Simulation summary

At the PBEsol on HSE06 geometries level, Zn_Ga-v_Ga in wurtzite gallium nitride (#186) (charge -1, spin 3/2, about C1 symmetry, nucleus: N with 3 Ga at 1.93 Å, 3.6 Å from the atom with the most spin) shows a ¹⁴N Fermi contact hyperfine constant of 7.75 MHz, a nitrogen-14 anisotropic hyperfine parameter (A∥ − a)/2 of 9.73 MHz, a CQ(¹⁴N) of 2.47 MHz and a spin density integrated over the atom's Voronoi cell of 0.653 electrons. At the HSE06 level, the point defect Ni_Al in wurtzite aluminum nitride (#186) (charge -2, spin 1/2, about Cs symmetry, nucleus: N with 3 Al at 1.82 Å and 1 Ni at 2.06 Å, 2.06 Å from the atom with the most spin) shows a ¹⁴N Fermi contact hyperfine constant of 4.83 MHz, a nitrogen-14 anisotropic hyperfine parameter (A∥ − a)/2 of 1.11 MHz, a CQ(¹⁴N) of 0.39 MHz, a quadrupole asymmetry parameter of 0.08, a spin density integrated over the atom's Voronoi cell of 0.008 electrons and an atomic s spin population ρs (PAW sphere) of 0.001 electrons.